According to DFT-PBE, a free-standing 2D crystal of Al1 Au1 Se2 (in-plane strain: +0.75%, biaxial) has a min. optical phonon freq. at Γ (imag. as negative) of -57.23 1/cm.
At the PET-MAD-S 1.6 (machine-learned potential) level, beta-CoGa (-1.6% uniaxial strain parallel to [111]) (remark: without LO-TO splitting) shows a top zone-centre optical mode of 267 1/cm.
At the DFT (r2SCAN) level, chalcopyrite-type zinc silicon phosphide shows an average volume per atom of 18.9 Å3/atom.
At the PET-OMat-S (machine-learned potential) level, ordered Sn$_{0.3}$Si$_{0.7}$ (space group #119) shows a ΔH$_{f}$ of 0.13 eV/atom.